DFT results

Ziman's formula (on r2SCAN's electron-phonon coupling, with PBEsol's spin-orbit correction) gives P1 S1 Ta1 W1 (space group Pmm2) (spin-orbit: if heavy) a rise of the phonon-limited resistivity with temperature at 300 K in r2SCAN, with any correction for spin-orbit coupling of 0.386 % per K.
DFT-r2SCAN predicts that Er1 H2 Lu1 O2 (space group P-4m2) has a density of 9.04 g/cm³ and an energy above competing phases of -6 meV/atom.
r2SCAN+rVV10 gives HgAlSi5As3 (space group P1) a bulk modulus of 81 GPa.
PBEsol+U, of the electrons alone, at long wavelengths gives Cr1 O4 Ta1 (space group P2/c) a refractive index of 2.468 and a birefringence of 0.084.
Boltzmann equation in the hybrid HSE06, with Si's mass set to 72.6 gives Sn2GeSi (space group I-42d) (temperature: 300, mass of: Si, mass: 72.6) a mean lattice thermal conductivity at 300 K by the Boltzmann equation in HSE06, with one element's mass changed of 40.76 W/(m K), a lattice thermal conductivity in its best direction at 300 K by the Boltzmann equation in HSE06, with one element's mass changed of 41.71 W/(m K), a lattice thermal conductivity in its worst direction at 300 K by the Boltzmann equation in HSE06, with one element's mass changed of 38.86 W/(m K), a ratio of the best direction's lattice thermal conductivity to the worst's at 300 K by the Boltzmann equation in HSE06, with one element's mass changed of 1.07, a mean lattice thermal conductivity with one isotope of each element at 300 K by the Boltzmann equation in HSE06, with one element's mass changed of 43.91 W/(m K) and a mean width of the phonons, as a share of their frequency, at 300 K by the Boltzmann equation in HSE06, with one element's mass changed of 0.42 %.
G0W0 from r2SCAN, with spin-orbit coupling where it matters, at 300 K predicts that Pt1 S1 Si1 (space group Pca21) has a density-of-states mass of the electrons by G0W0 of 0.62 mₑ.
r2SCAN+rVV10 gives Cs1 P2 Sc1 Se6 (0001) (space group P312) an ionization potential of 3.88 eV.
DFT-r2SCAN predicts that the (20-1) surface of MnBe2B2 (space group C2/m) has a surface energy of 1.68 J/m².
DFT-r2SCAN predicts that Au5 Fe2 Ir1 (space group P4/mmm) has a net magnetic moment of 0.00 μB per atom.
DFT-r2SCAN gives δ′-Ti2N a net magnetic moment of 0.00 μB per atom.
DFT-r2SCAN predicts that Hf3 O12 Pb4 Ti1 (space group Pc) has a shear modulus of 60 GPa and a Young's modulus of 156 GPa.
r2SCAN+rVV10 predicts that Ge1 In2 N4 Zn1 (010) (space group Pmn21) has a surface energy of 1.80 J/m².
phonons at Γ and the response to a field (r2SCAN) predicts that As1 Cd1 P1 (space group P41212) (temperature: 600, bands: hse06, carriers: electrons, doping: 19) has a static permittivity, as AMSET was given it of 11.3 and a polar phonon's effective energy of 21 meV.
DFT-r2SCAN gives Al4 O9 Rh2 (space group C2/m) a lattice thermal conductivity in its best direction at 300 K by the Boltzmann equation in r2SCAN of 43.47 W/(m K).
Experimentally, MoSe2 (P63/mmc) has a band gap of 1.09 eV. optB86b-vdW predicts that 2H-MoSe2 (space group P63/mmc) has a computed band gap of 0.83 eV.
r2SCAN+U gives Mg1 Mo1 O6 Pb2 (space group Pnma) a shear modulus of 54 GPa and a Young's modulus of 136 GPa.